clean Mo(110) + 1.2 N/nm², recoil ejection of N from the surface, kick along the outward normal to the N atom, which has 4 N-Mo bonds to the surface and is outermost, 0.84 nm² cell at 0 K by r2SCAN -> mean N-Mo bond length between it and the substrate before the kick 2.22 Å, pre-kick Bader charge of the kicked N -1.14 e, average net atomic charge (Bader) per Mo atom bonded to it before the recoil is applied 0.23 e